Calculated properties

According to DFT (r2SCAN), Sn2TaNbO7 (Cm, monoclinic) (+3% uniaxial strain along [001], other dimensions held) has a strain energy of 4.206 meV per atom and a σ (uniaxial, tension positive) of 3.056 GPa.

At the DFT (r2SCAN) level, CuAgHgSnS4 (I-4, tetragonal) (+2.25% biaxial strain in the (001) plane, other dimensions held) shows a strain energy of 9.438 meV per atom and a ⟨σ_∥⟩ (tension positive) of 2.787 GPa.

At the DFT (PBEsol) level, MgZnSe2 (P-4m2) (+2.25% shear strain between [100] and [001]) shows a strain energy of 1.003 meV per atom and a τ of 0.596 GPa.

At the DFT (r2SCAN) level, InAl4PAs4 (R3m, rhombohedral) (+1.5% uniaxial strain along [0001]) shows a strain energy of 2.189 meV per atom and a σ (uniaxial, tension positive) of 1.997 GPa.

At the GFN1-xTB (tight binding) level, SnSi7 (P3m1, trigonal) (+1.2% biaxial strain in the (0001) plane) shows a strain energy of 3.027 meV per atom and a ⟨σ_∥⟩ (tension positive) of 1.804 GPa.

At the vdW-DF3-opt2 level, WMoS4 (P-6m2, hexagonal) (+4.5% biaxial strain in the (0001) plane, other dimensions held) shows a strain energy of 58.41 meV per atom and a ⟨σ_∥⟩ (tension positive) of 10.93 GPa.

According to PBEsol+D3(BJ), Rb2CdF2I2 (I4/mmm, tetragonal) (-1.5% biaxial strain in the (001) plane) has a strain energy of 3.380 meV per atom and a ⟨σ_∥⟩ (tension positive) of -1.256 GPa.

According to SevenNet-0 (machine-learned potential), MnRh2Al3 (P4/mmm) (+1.5% biaxial strain in the (001) plane) has a strain energy of 2.724 meV per atom and a ⟨σ_∥⟩ (tension positive) of 2.333 GPa.

At the PET-MAD-S 1.6+D3(BJ) (machine-learned potential) level, Cd2HgZn3S6 (P3m1, trigonal) (-1% biaxial strain in the (10-10) plane) shows a strain energy of 1.379 meV per atom and a ⟨σ_∥⟩ (tension positive) of -1.006 GPa.

At the PET-OMat-S (machine-learned potential) level, antifluorite Li2O (-4.5% biaxial strain in the (110) plane) shows a strain energy of 21.83 meV per atom and a ⟨σ_∥⟩ (tension positive) of -10.09 GPa.

According to MACE-MPA-0 (machine-learned potential), TaNb3AsBi3 (Pmm2, orthorhombic) (+2.4% uniaxial strain along [010], other dimensions held) has a strain energy of 7.476 meV per atom and a σ (uniaxial, tension positive) of 4.345 GPa.

At the rigid-ion Morse (force field) level, post-perovskite CaSnO3 (+2% uniaxial strain along [100], other dimensions held) shows a strain energy of 5.042 meV per atom and a σ (uniaxial, tension positive) of 6.513 GPa.

According to DFT (PBEsol), GaB3Sb2As2 (Cm, monoclinic) (-1% uniaxial strain along [010]) has a strain energy of 0.978 meV per atom and a σ (uniaxial, tension positive) of -1.669 GPa.

According to MACE-MPA-0 (machine-learned potential), MgLi2SiTe4 (I-42m, tetragonal) (+2% uniaxial strain along [100]) has a strain energy of 0.846 meV per atom and a σ (uniaxial, tension positive) of 0.458 GPa.

According to DFT (r2SCAN), Al2AsSb (R3m) (+2% uniaxial strain along [0001]) has a strain energy of 3.785 meV per atom and a σ (uniaxial, tension positive) of 2.322 GPa.

At the DFT (PBEsol) level, Ga2Te3 (I4_1md, tetragonal) (-1.5% biaxial strain in the (001) plane) shows a strain energy of 2.951 meV per atom and a ⟨σ_∥⟩ (tension positive) of -0.945 GPa.

At the PET-OMAD-S (machine-learned potential) level, HgZn4SeTe4 (Cm, monoclinic) (+1.5% biaxial strain in the (001) plane) shows a strain energy of 2.359 meV per atom and a ⟨σ_∥⟩ (tension positive) of 0.878 GPa.

At the DFT (r2SCAN) level, Ga2AsSb (P-4m2, tetragonal) (+0.75% biaxial strain in the (001) plane) shows a strain energy of 0.907 meV per atom and a ⟨σ_∥⟩ (tension positive) of 0.769 GPa.

At the DFT-LDA level, zincblende CdSe (+3% biaxial strain in the (111) plane) shows a strain energy of 13.51 meV per atom and a ⟨σ_∥⟩ (tension positive) of 2.716 GPa.

According to MACE-MPA-0 (machine-learned potential), zincblende ZnO (-0.8% biaxial strain in the (110) plane) has a strain energy of 1.033 meV per atom and a ⟨σ_∥⟩ (tension positive) of -1.668 GPa.

According to DFT (PBEsol), Zn3CdSSe2Te (P1) (+1.6% uniaxial strain along [001]) has a strain energy of 1.275 meV per atom and a σ (uniaxial, tension positive) of 1.067 GPa.

At the DFT (PBEsol) level, GeSi7 (Cm, monoclinic) (-2.4% biaxial strain in the (001) plane, other dimensions held) shows a strain energy of 17.14 meV per atom and a ⟨σ_∥⟩ (tension positive) of -5.857 GPa.

According to r²SCAN+rVV10, InVO4 (Cmcm, orthorhombic) (+0.75% shear strain between [010] and [001]) has a strain energy of 0.115 meV per atom and a τ of 0.369 GPa.

According to PET-OMat-S (machine-learned potential), FeCo2Ga (Fm-3m, cubic) (+2.4% biaxial strain in the (001) plane, other dimensions held) has a strain energy of 16.42 meV per atom and a ⟨σ_∥⟩ (tension positive) of 8.833 GPa.